## perovskite BaZrO3 with 1 Zn for Zr and 2 Nb for Zr in 8 formula units, lowest arrangement found, stress-free, space group P4/m
r2SCAN+rVV10 results
remark: not checked against measurements; its symmetry isn't settled
mean barium–ligand distance: 2.935 Å
minimum bond length around Ba: 2.859 Å
effective co-ordination number of barium: 11.9
max. Ba displacement from ideal site: 0.10 Å
mean zinc–ligand distance: 2.145 Å
minimum bond length around Zn: 2.057 Å